Simulation summary

Compound; Symmetry; System; lab value; Functional; Remark; Result
TiWSi; P-62m; -; -; DFT-PBEsol; -; near-Fermi-level density of states (DOS, window half-width ≈ 0.2 eV) 0.877 states/eV per atom
PtPdAuCd; P2/m; -; -; WC; -; "near-Fermi-level density of states (DOS, window half-width ≈ 0.2 eV) 0.489 states/eV per atom; mean magnitude of the group velocity on the Fermi surface 5.876 10⁵ m/s"
TaWCr2N2; P4mm, No. 99; -; -; DFT-r2SCAN; doubtful; near-Fermi-level density of states (DOS, window half-width ≈ 0.2 eV) 0.359 states/eV per atom
Mg2PtPb; P63/mmc, No. 194; 1 GPa; -; WC; -; near-Fermi-level density of states (DOS, window half-width ≈ 0.2 eV) 0.197 states/eV per atom
CsCdI3; Pm-3m, No. 221; -; -; BLYP; -; "near-Fermi-level density of states (DOS, window half-width ≈ 0.2 eV) 0.502 states/eV per atom; modulus of rigidity (Hill average) 6.72 GPa; Hill Young's modulus E_H 17.53 GPa; elastic stiffness c11 24.47 GPa; elastic stiffness c12 10.13 GPa; elastic stiffness c44 6.44 GPa"
BaNb3O6; R3m; +1% uniaxial strain along [0001], other dimensions held; -; DFT-PBE; -; near-Fermi-level density of states (DOS, window half-width ≈ 0.2 eV) 0.349 states/eV per atom
LiLu2ZnIn2; P-6m2, No. 187; -; -; WC; -; near-Fermi-level density of states (DOS, window half-width ≈ 0.2 eV) 0.763 states/eV per atom
Ti4CN3; Cmmm; -0.5% biaxial strain in the (100) plane; -; PW91; -; near-Fermi-level density of states (DOS, window half-width ≈ 0.2 eV) 0.369 states/eV per atom
CoZn; P-6m2, No. 187; ε_biax = +2.25% in the (0001) plane; -; revPBE; -; "near-Fermi-level density of states (DOS, window half-width ≈ 0.2 eV) 1.126 states/eV per atom; mean magnitude of the group velocity on the Fermi surface 2.626 10⁵ m/s; DOS spin polarization near E_F -69.97 %; max. atomic spin moment m_s 1.464 μB; mean in-plane normal stress in the tension-positive convention 6.397 GPa"
TiWC; P3m1, No. 156; -; -; DFT-PBEsol; -; "near-Fermi-level density of states (DOS, window half-width ≈ 0.2 eV) 0.342 states/eV per atom; mean magnitude of the group velocity on the Fermi surface 2.185 10⁵ m/s"
MgCu2-type ZrZn2; -; -2% uniaxial strain parallel to [001]; -; DFT-PBE; -; near-Fermi-level density of states (DOS, window half-width ≈ 0.2 eV) 1.214 states/eV per atom
MnFeNi2; I-4m2, No. 119; ε_biax = +2.4% in the (001) plane; -; DFT-PBEsol; not the ground state; "near-Fermi-level density of states (DOS, window half-width ≈ 0.2 eV) 0.946 states/eV per atom; mean magnitude of the group velocity on the Fermi surface 2.255 10⁵ m/s; DOS spin polarization near E_F -19.12 %; max. atomic spin moment m_s 3.106 μB; strain energy per atom 7.570 meV per atom; mean in-plane normal stress in the tension-positive convention 4.192 GPa"
Fe3CoB4; Imm2, No. 44; uniaxial ε_[100] = +1%, ε_⊥ = 0; -; revPBE; -; "near-Fermi-level density of states (DOS, window half-width ≈ 0.2 eV) 0.512 states/eV per atom; DOS spin polarization near E_F -58.34 %; max. atomic spin moment m_s 1.748 μB"
B2 NiMn; Pm-3m; -4.5% uniaxial strain along [111]; -; DFT (LDA); -; "near-Fermi-level density of states (DOS, window half-width ≈ 0.2 eV) 0.753 states/eV per atom; mean magnitude of the group velocity on the Fermi surface 3.527 10⁵ m/s; DOS spin polarization near E_F -59.55 %; max. atomic spin moment m_s 3.527 μB; σ (uniaxial, tension positive) -16.44 GPa"
face-centered cubic Au; -; -; shear modulus 27 GPa (polycrystal, pure, annealed), Young's modulus 79 GPa (fcc, 293 K, annealed), C11 186 GPa (fcc), C12 157 GPa (single crystal, 298 K, adiabatic); optB86b-vdW; -; "near-Fermi-level density of states (DOS, window half-width ≈ 0.2 eV) 0.289 states/eV per atom; mean magnitude of the group velocity on the Fermi surface 13.31 10⁵ m/s; modulus of rigidity (Hill average) 21.39 GPa; Hill Young's modulus E_H 61.42 GPa; elastic stiffness c11 174.8 GPa; elastic stiffness c12 151.4 GPa"
KLaRu2O6; P4/mmm, No. 123; -; -; DFT-PBEsol; -; "near-Fermi-level density of states (DOS, window half-width ≈ 0.2 eV) 0.684 states/eV per atom; DOS spin polarization near E_F 7.21 %"
InSb; P-6m2, No. 187; -; -; DFT (LDA); -; near-Fermi-level density of states (DOS, window half-width ≈ 0.2 eV) 0.485 states/eV per atom
NiCdZn2; P4/mmm, No. 123; -; -; DFT (LDA); -; near-Fermi-level density of states (DOS, window half-width ≈ 0.2 eV) 0.381 states/eV per atom
Au2Cu2BiSb; I4mm, No. 107; -; -; DFT-PBE; -; near-Fermi-level density of states (DOS, window half-width ≈ 0.2 eV) 0.410 states/eV per atom
ordered W0.5Mo0.5N; P-3m1, No. 164; ε_biax = +0.5% in the (0001) plane; -; DFT-PBE; -; "near-Fermi-level density of states (DOS, window half-width ≈ 0.2 eV) 0.447 states/eV per atom; mean magnitude of the group velocity on the Fermi surface 7.186 10⁵ m/s; strain energy per atom 0.846 meV per atom; mean in-plane normal stress in the tension-positive convention 3.192 GPa"
ZrV4N5; Immm, No. 71; uniaxial ε_[100] = +2.4%, ε_⊥ = 0; -; DFT-r2SCAN; -; "near-Fermi-level density of states (DOS, window half-width ≈ 0.2 eV) 0.688 states/eV per atom; σ (uniaxial, tension positive) 10.23 GPa"
ZnB2CSi; Pmn21, No. 31; 4.5 GPa; -; DFT-PBEsol; -; near-Fermi-level density of states (DOS, window half-width ≈ 0.2 eV) 0.139 states/eV per atom
LiPbH3; Pm-3m; -; -; DFT-PBEsol; -; "near-Fermi-level density of states (DOS, window half-width ≈ 0.2 eV) 0.149 states/eV per atom; modulus of rigidity (Hill average) 22.71 GPa; Hill Young's modulus E_H 58.58 GPa; elastic stiffness c11 62.81 GPa; elastic stiffness c12 38.33 GPa; elastic stiffness c44 34.31 GPa"
WCu; P4/nmm, No. 129; -; -; LAK; -; "near-Fermi-level density of states (DOS, window half-width ≈ 0.2 eV) 0.485 states/eV per atom; mean magnitude of the group velocity on the Fermi surface 4.218 10⁵ m/s"
ordered MnSe0.25Te0.75; P4mm, No. 99; -; -; rev-vdW-DF2; not the ground state; "near-Fermi-level density of states (DOS, window half-width ≈ 0.2 eV) 0.738 states/eV per atom; DOS spin polarization near E_F 50.00 %; max. atomic spin moment m_s 1.623 μB"
GaB3As2Sb2; P3m1, No. 156; -; -; DFT (LDA); -; near-Fermi-level density of states (DOS, window half-width ≈ 0.2 eV) 0.040 states/eV per atom
ZrMoN2; P4/mmm, No. 123; -; -; DFT (LDA); -; "near-Fermi-level density of states (DOS, window half-width ≈ 0.2 eV) 0.615 states/eV per atom; mean magnitude of the group velocity on the Fermi surface 5.373 10⁵ m/s"
InSbTe2; I4/mcm, No. 140; -; -; DFT-PBE; doubtful; near-Fermi-level density of states (DOS, window half-width ≈ 0.2 eV) 0.359 states/eV per atom
HfZr2NbSi4; Pmmm, No. 47; -; -; DFT-PBE; -; near-Fermi-level density of states (DOS, window half-width ≈ 0.2 eV) 0.496 states/eV per atom
WVS2Se2; P3m1, No. 156; ε_biax = +1% in the (0001) plane; -; r2SCAN+rVV10; -; "near-Fermi-level density of states (DOS, window half-width ≈ 0.2 eV) 0.142 states/eV per atom; DOS spin polarization near E_F -51.71 %; max. atomic spin moment m_s 1.016 μB"
ZrTaCSi; R3m; -; -; LDA (VWN); -; "near-Fermi-level density of states (DOS, window half-width ≈ 0.2 eV) 0.646 states/eV per atom; mean magnitude of the group velocity on the Fermi surface 4.019 10⁵ m/s"
AuCuSn8; C222, No. 21; ε_biax = -2.4% in the (100) plane; -; DFT-PBE; -; "near-Fermi-level density of states (DOS, window half-width ≈ 0.2 eV) 0.415 states/eV per atom; strain energy per atom 9.991 meV per atom; mean in-plane normal stress in the tension-positive convention -2.711 GPa"